{"compound": "gaseous BH(NHMe)2", "system": "name: bis(methylamino)borane", "method": "ωB97M-V//ωB97X-D3(BJ)", "N 2p weight in the hole orbital created by vertical ionization [%]": 86, "H 1s weight in the hole orbital created by vertical ionization [%]": 11, "RMS radius of the orbital vacated by vertical ionization [Å]": 1.8}
{"compound": "gaseous AlH2(NMe2)", "system": "name: (dimethylamido)dihydridoaluminium", "method": "ωB97M-V//ωB97X-D3(BJ)", "N 2p weight in the hole orbital created by vertical ionization [%]": 70, "H 1s weight in the hole orbital created by vertical ionization [%]": 18, "Al 3p weight in the hole orbital created by vertical ionization [%]": 7, "RMS radius of the orbital vacated by vertical ionization [Å]": 1.5}
{"compound": "gaseous VO(NH2)3", "system": "name: triamidooxovanadium", "method": "ωB97M-V//ωB97X-D3(BJ)", "N 2p weight in the hole orbital created by vertical ionization [%]": 96, "RMS radius of the orbital vacated by vertical ionization [Å]": 2.0}
{"compound": "gaseous InH(NMe2)2", "system": "name: bis(dimethylamido)hydridoindium", "method": "ωB97M-V//ωB97X-D3(BJ)", "N 2p weight in the hole orbital created by vertical ionization [%]": 77, "H 1s weight in the hole orbital created by vertical ionization [%]": 18, "RMS radius of the orbital vacated by vertical ionization [Å]": 2.2}
{"compound": "gaseous La(NH2)3", "system": "name: triamidolanthanum", "method": "ωB97M-V//ωB97X-D3(BJ)", "N 2p weight in the hole orbital created by vertical ionization [%]": 97, "RMS radius of the orbital vacated by vertical ionization [Å]": 2.5}
{"compound": "gaseous SnH2(NMe2)2", "system": "name: bis(dimethylamido)dihydridotin", "method": "ωB97M-V//ωB97X-D3(BJ)", "N 2p weight in the hole orbital created by vertical ionization [%]": 72, "H 1s weight in the hole orbital created by vertical ionization [%]": 21, "RMS radius of the orbital vacated by vertical ionization [Å]": 1.7}
{"compound": "gaseous ZrCl2(NH2)2", "system": "name: diamidodichlorozirconium", "method": "ωB97M-V//ωB97X-D3(BJ)", "N 2p weight in the hole orbital created by vertical ionization [%]": 80, "Cl 3p weight in the hole orbital created by vertical ionization [%]": 13, "Zr 4d weight in the hole orbital created by vertical ionization [%]": 7, "RMS radius of the orbital vacated by vertical ionization [Å]": 1.6}
{"compound": "gaseous InF2(NH2)", "system": "name: amidodifluoroindium", "method": "ωB97M-V//ωB97X-D3(BJ)", "N 2p weight in the hole orbital created by vertical ionization [%]": 88, "RMS radius of the orbital vacated by vertical ionization [Å]": 1.2}